CrB-type YSi in Cmcm, #63, -1.5% uniaxial strain parallel to [010] by optPBE-vdW => calculated band gap 0.00 eV [observed: unstrained YSi (Cmcm): band gap 0 eV (metallic, no gap)]
CuAl2AsSe2 in I-4m2, #119 by r2SCAN meta-GGA => lattice constant a 3.954 Å, lattice constant c 16.90 Å, density 4.404 g/cm³, mean distance to the nearest neighbour 2.424 Å
BaSrCaSiCl2 in Imm2 by r2SCAN meta-GGA => highest zone-centre vibration of the computed cell 283.6 cm⁻¹, energy of mixing from Ba2SrSiCl2 and SrCa2SiCl2 in the Immm structure 18.58 meV/atom
Sc3In2N5 in I4/mmm by r2SCAN meta-GGA => elastic Debye temperature 674.7 K
Sr2AlO3H in I4mm, #107 by DFT-LDA => calculated smallest direct gap 4.273 eV
CdSbAs in P3m1 by rev-vdW-DF2 => elastic constant C13 30.40 GPa, elastic constant C33 55.01 GPa, elastic constant C44 22.34 GPa, Poisson's ratio (Hill average) 0.293, longitudinal speed of sound in a polycrystal 3.125 km/s, transverse speed of sound in a polycrystal 1.691 km/s
Sc3TiAu4 in P4/mmm, #123 by GGA-PBEsol => elastic constant C13 110.7 GPa, elastic constant C33 156.2 GPa, elastic constant C44 55.99 GPa, largest spin moment on one atom 0.657 μB, Poisson's ratio (Hill average) 0.357, longitudinal speed of sound in a polycrystal 4.015 km/s
Cu2CrAlO4 in C2/m, #12 by r2SCAN meta-GGA => transverse speed of sound in a polycrystal 3.658 km/s, elastic Debye temperature 560.1 K